{"formula": "zinc-blende InSb", "sg": "F-43m", "case": "+3.6% uniaxial strain along [110], other dimensions held", "xc": "r²SCAN", "min. optical phonon freq. at Γ (imag. as negative) [cm-1]": 162.0}
{"formula": "CaCo2SiSb", "sg": "I4mm", "case": "(001) biaxial strain, ε_∥ = +2.4%, ε_⊥ = 0", "xc": "GGA-PBEsol", "min. optical phonon freq. at Γ (imag. as negative) [cm-1]": 134.7}
{"formula": "Ti2Mo2C3", "sg": "C2/m", "case": "+1.5% equibiaxial strain in (001)", "xc": "r²SCAN", "min. optical phonon freq. at Γ (imag. as negative) [cm-1]": 177.7}
{"formula": "BeCN2", "sg": "I-4m2", "case": "-1% strain applied along the [001] axis", "xc": "GGA-PBEsol", "min. optical phonon freq. at Γ (imag. as negative) [cm-1]": 360.7}
{"formula": "Cs2SF4Cl2", "sg": "I4/m", "xc": "GGA-PBEsol", "min. optical phonon freq. at Γ (imag. as negative) [cm-1]": 11.61, "mean high-frequency relative permittivity": 2.527, "long-wavelength refractive index n_∞ averaged over polarisation directions": 1.589, "birefringence Δn (n_e − n_o)": 0.192}
{"formula": "GeF4", "sg": "I-43m", "xc": "PET-OMat-S+D3(BJ) (machine-learned potential)", "min. optical phonon freq. at Γ (imag. as negative) [cm-1]": 102.4}
{"formula": "Pd7Ga", "sg": "Fm-3m", "case": "keeping the Pd7Sn lattice", "xc": "HSE", "min. optical phonon freq. at Γ (imag. as negative) [cm-1]": 40.54}
{"formula": "paraguanajuatite (Bi2Se3)", "case": "uniaxial ε_[11-20] = +2.4%, ε_⊥ = 0", "xc": "GFN1-xTB (tight binding)", "min. optical phonon freq. at Γ (imag. as negative) [cm-1]": 25.15}
{"formula": "W", "sg": "Pm-3n", "case": "-2.4% equibiaxial strain in (110)", "xc": "GFN1-xTB (tight binding)", "min. optical phonon freq. at Γ (imag. as negative) [cm-1]": -27.32}
{"formula": "TiTaSi", "sg": "P4/nmm", "xc": "PET-OMAD-S (machine-learned potential)", "min. optical phonon freq. at Γ (imag. as negative) [cm-1]": 141.3}
{"formula": "MoTa2W3", "sg": "Cmm2", "xc": "EAM (force field)", "min. optical phonon freq. at Γ (imag. as negative) [cm-1]": 54.95}
{"formula": "InSCl", "sg": "P21/m", "xc": "PET-OMat-S+D3(BJ) (machine-learned potential)", "remark": "doubtful: it relaxed to a cell whose proportions differ from the given one's by over 8%", "min. optical phonon freq. at Γ (imag. as negative) [cm-1]": 41.75}
{"formula": "Sr2CuZn", "sg": "R3m", "case": "keeping the Ba2CuZn lattice", "xc": "HSE06+D3(BJ)", "min. optical phonon freq. at Γ (imag. as negative) [cm-1]": 61.55}
{"formula": "Hg2SeTe", "sg": "P3m1", "case": "at 0.5 gigapascals", "xc": "GGA-PBEsol", "min. optical phonon freq. at Γ (imag. as negative) [cm-1]": 14.88}
{"formula": "AlFeB2O6", "sg": "R-3", "xc": "r²SCAN", "remark": "not the ground state", "min. optical phonon freq. at Γ (imag. as negative) [cm-1]": 239.5}
{"formula": "AgHfZn4", "sg": "P6/mmm", "xc": "PET-OMAD-S (machine-learned potential)", "min. optical phonon freq. at Γ (imag. as negative) [cm-1]": 67.28}